DFT results

| compound | space group | system | method | d(W–Se) of the most stretched bond at shear strain γ = 7.9% [Å] | d(W–Se) of the most stretched bond at shear strain γ = 8.8% [Å] | d(W–Se) of the most stretched bond at shear strain γ = 10.5% [Å] |
|---|---|---|---|---|---|---|
| WSe2 (tungsten diselenide) | P63/mmc | polytype 2H, shear plane (0001), shear direction [2-1-10], other σ_ij = 0 | r2SCAN+rVV10 | 2.533 | 2.533 | 2.533 |